Computed values

## tetragonal TaRuO4(110) surface [I4_1md], 9.6-Å-thick slab
r²SCAN results
max. atomic spin moment ms: 0.777 Bohr magnetons

## YAuSi [P63mc], (11-20) surface, 8.5 Å film
GGA-PBEsol results
remark: doubtful
density of states N(E) averaged over approximately EF ± 0.2 eV: 0.368 states/eV per atom